DFT results

Q: What does PET-OMat-S (machine-learned potential) give for orthorhombic Hf1 N1 Zr2 (Cmc2$_1$) (-1.5% isotropic strain within the (010) plane)?
A: The mean atomic volume is 17.6 Å3/atom.